Q: What does HISS give for NiZrSi2(001) surface (space group Cmcm, No. 63) (3.8 Å thick layer) (remark: doubtful: it includes the strain energy of another functional's geometry)?
A: The surface formation energy is 1.80 J/m^2.

Q: What does DFT (PBEsol) give for a neutral K vacancy in KInTe2 (space group I4/mcm) (32-atom cell)?
A: The largest single-site spin moment (m_max) is 0.043 Bohr magnetons.

Q: What does PBEsol+DMFT give for a titanium-for-vanadium substitution in 1T-vanadium disulfide (space group P-3m1, No. 164) (site fraction 1/9)?
A: The highest long-lived on-site d-electron moment in the paramagnetic (PM) phase is 0.492 Bohr magnetons and the max. instantaneous d moment is 1.850 Bohr magnetons.

Q: What does r2SCAN meta-GGA give for neutral interstitial nitrogen in ZnPtIrMg (space group F-43m, No. 216) (32-atom simulation cell)?
A: The mean density of states in a window of roughly ±0.4 eV centred on EF is 0.333 states/eV per atom.

Task: estimate the SevenNet-0+D3(BJ) (machine-learned potential) result for a (311) slab of calcium fluoride (CaF2) (space group Fm-3m, No. 225) (6.5 Å thick layer).
Answer: surface formation energy 1.04 J/m^2
When CaF2 (fluorite, Fm-3m) is measured, the surface energy is 0.45 J/m² (controlled cleavage).

Q: What does r2SCAN meta-GGA give for Pd8W(100) surface (space group I4/mmm, No. 139) (8.2 Å thick layer)?
A: The surface formation energy is 1.91 J/m^2.

Q: What does DFT (PBEsol) give for the (11-20) surface of TiCrAlC (space group P-6m2) (4.4 Å film)?
A: The work function Φ is 3.72 eV.

Task: estimate the HSE06 hybrid DFT result for a (001) slab of cobalt phosphoselenide (CoPSe) (space group P2_13, No. 198) (13.8 Å thick layer).
Answer: calculated smallest valence-to-conduction band gap at the same k-point 1.195 eV